First-principles data

## the gas-phase ligand exchange W(CH3)6 + GeH4 → WH(CH3)5 + GeH3CH3
ωB97X-D3(BJ) results
length of the reacting W–C bond in the first reactant: 2.13 Å
Mayer's bond order for the reacting tungsten-carbon bond in the first-listed reactant: 1.09
Hirshfeld partial charge on the W atom of the first reactant: 0.64 e
internuclear distance of the reacting Ge–H bond in the second reactant: 1.53 Å
MBO of the reacting Ge–H bond in reactant 2: 0.96
Hirshfeld charge on Ge in the second reactant: 0.24 e